DFT results

compound, space group, functional, remark, theoretical band gap [eV]
Sr₂CuPdCl₈ (strontium copper palladium chloride), Fmmm, DFT-HSE06, not the ground state, 2.3
WMo2S5Te, P3m1, DFT (LDA), doubtful: the gap is so narrow that the bands may be crossed or inverted, 0.0